Calculated properties

| formula | space group | method | volume [Å³/atom] |
|---|---|---|---|
| SrSnSe2 | No. 8 | PBEsol | 28.4 |
| SnSiGe2 | No. 115 | PBEsol | 24.6 |